Simulation summary

Ti3TaN4 in Pm-3m by DFT (r2SCAN) -> heat of formation -1.74 eV/atom
Ti3Ta2Re4Pd in P4/mmm by DFT (r2SCAN) -> calculated density 14.44 g/cc, ΔE vs. competing phases 8 meV atom⁻¹, energy of cohesion 6.96 eV/atom, DOS(EF) 0.48 per eV per atom